Simulation summary

Task: estimate the r²SCAN+rVV10 result for the reaction Y-O + NH3 → Y-NH2 + H-O of one molecule with one Y-O bond in non-crystalline Y₂O₃ (2.33 Å bond (low-product choice), Y attacked with 7 O neighbours, leaving O with 4 Y neighbours at 103°, 132° and 139° to the bond) (remark: this method missed its lab check on reaction energies; a learned potential made the glass; other bonds change too; the search is unsure in glasses with a metal; includes a lasting rearrangement of the glass).
Answer: reaction free energy (25 °C, 1 bar of each gas) -0.07 eV, reaction free energy (400 °C, 1 bar of each gas) 0.59 eV and reaction free energy (900 °C, 1 bar of each gas) 1.41 eV